| formula | space group | system | theory | remark | result | experiment |
|---|---|---|---|---|---|---|
| ScVTe10 | Amm2 | - | LDA | - | magnetization M 0.06 μB/atom | - |
| AlGaN2 | P3m1 | neutral Ga vacancy defect (Vac_Ga) (site 2 of 2), 32-atom cell | HSE06 | - | calculated largest energy gap near the Fermi level 1.091 eV; calculated E_gap (HOMO-LUMO) 0.889 eV; M_tot per cell 3 μ_B; largest on-site spin moment 0.507 μ_B | - |
| ilmenite-type magnesium metasilicate | - | - | r2SCAN | - | calculated largest energy gap near the Fermi level 7.107 eV; calculated E_gap (HOMO-LUMO) 7.107 eV | MgSiO3 (enstatite, Pbca): band gap = 8.8 eV (300 K, normal-incidence specular reflectance) |
| Al2NiCo | Pmm2 | - | PET-OMat-S (machine-learned potential) | without LO-TO splitting | maximum zone-center phonon frequency (no LO-TO splitting) 363 cm^-1 | - |
| IrHfSi2 | Pmn21 | - | PET-OMat-S (machine-learned potential) | - | ΔE_f -0.66 eV/atom | - |
| CuPt-ordered GaInSb2 | - | neutral antisite Sb on the In sublattice (Sb_In), 28-atom cell | HSE06 | - | M_tot per cell 0.000 μ_B; largest on-site spin moment 0.000 μ_B | - |
| Al2Ga4N4SbP | Cm | - | r2SCAN | doubtful: it includes the strain energy of another functional's geometry | ΔE_f -0.41 eV/atom | - |
| Zn4Cd3MgO8 | P3m1 | neutral Zn vacancy defect (Vac_Zn) (site 1 of 2), 32-atom cell, from the pure elements | PBEsol | - | defect formation energy 5.53 eV | - |
| HfB2 (hafnium diboride) | P-3m1 | neutral interstitial N atom (N_i), 54-atom cell, B-rich | PET-OMat-S (machine-learned potential) | - | defect formation energy 3.24 eV | - |
| Mg2GeSiN4 | P21 | - | r2SCAN+D3(BJ)-ATM | - | electron effective mass 0.32 m_0 | - |
| MoWTe4 | P21/m | neutral interstitial O atom (O_i), 24-atom cell | r2SCAN | - | mean density of states in a window of roughly ±0.4 eV centred on E_F 0.359 states/eV per atom | - |
| Rh2CoNiTiAl3 | Amm2 | - | PET-OMat-S (machine-learned potential) | doubtful: the cell and its end members may not have kept one structure | enthalpy of mixing ΔH_mix from the P4/mmm end members Rh2CoNiAl4 and Rh2CoNiTi4 -24.68 meV/atom | - |
| Al2PSb (11-20) | R3m | 8.2 Å film | PBEsol | - | mean NN distance 2.427 Å; slab thickness between the outermost nuclei 7.293 Å; minimum nearest-neighbour distance 2.337 Å | - |
| GaInSeTe | P-6m2 | Se-site Bi (Bi_Se), 12.5% Bi | PBE+D3(BJ) | doubtful: the moment doesn't fit the electron count, so bands are partly filled on this k-mesh | M_tot per cell 0.771 μ_B; largest on-site spin moment 0.075 μ_B | - |
| Ge7Si | R3m | Ge-site Al (Al_Ge) (site 3 of 7), 1 in 28 | LDA | doubtful: it includes the strain energy of another functional's geometry | substitutional energy 0.33 eV | - |
| beta-TaNO (001) | P21/c | 10.3 Å film | LDA | doubtful: it includes the strain energy of another functional's geometry | surface energy 2.19 J/m^2 | - |
| In2AsSb | Pmn21 | - | PET-OMat-S (machine-learned potential) | - | ΔE_f -0.16 eV/atom | - |
| InSc3N4 | R-3m | - | PBE0 | - | calculated minimum direct band gap 3.555 eV | - |
| NiSi2 | Fm-3m | (111) surface, 6.2 Å film | PBEsol | - | surface energy 1.26 J/m^2 | - |
| Si3H | P-3m1 | nanosheet, 1 layer | HSE06@PBE | - | calculated minimum direct band gap 2.100 eV | - |
| Ti4PdPt3Sn2Si2 | Cmm2 | - | PET-OMAD-S (machine-learned potential) | - | S-wave velocity of the polycrystalline material 2.611 km/s; elastic Debye temperature θ_D 332.5 K | - |
| SnPbTe2 | R-3m | - | HSE06 | - | calculated band gap 0.74 eV | - |
| GaIn2LuO6 | R3 | neutral native Lu interstitial (Lu_i), 40-atom cell | PBE+D4 | - | calculated largest energy gap near the Fermi level 1.757 eV; calculated E_gap (HOMO-LUMO) 0.000 eV | - |
| InGa2Y3N6 | Cm | - | MACE-MPA-0 (machine-learned potential) | - | ΔE_f -0.76 eV/atom | - |